Task: estimate the LDA result for a neutral indium antisite on the tellurium site (site 2 of 3) in In8Te3Se3S2 (No. 6) (32-atom simulation cell).
Answer: computed gap between filled and empty levels 0.000 eV